Calculated properties

At the HSE level, B6AsP3Sb2 in P1 (remark: doubtful: it includes the strain energy of another functional's geometry) shows an energy of mixing from B3As2Sb and B3P2Sb in the Imm2 structure of 3.301 meV/atom.